Simulation summary

A surface O atom (bonded to Si, and to Ga of the adsorbate; 0.4 Å below the adsorbate-free surface's top heavy atom) beside the adsorbed product of the step O-GaCl2* + Sb(SiMe3)3 → O-GaCl(Sb(SiMe3)2)* + SiMe3Cl (earlier: GaCl3 monomer binds at O-H and loses Cl as HCl) on α-cristobalite SiO2(101) with 4.9 single silanols per nm² (coverage 0.61 per nm²) was studied in r2SCAN ΔSCF on r2SCAN+rVV10 geometries (remark: its lab check passed, but had no case like this; the product may have lower forms; less sure, as electrons probably drifted into a level that the hole pulls down), where its O 1s binding energy (referenced to the vacuum level of the adsorbate-free surface, calibrated to one measured line) equals 536.44 eV, its XPS chemical shift of O 1s from the substrate component equals -1.53 eV and its O 1s XPS shift due to final-state effects, measured from the substrate's own peak equals -0.77 eV.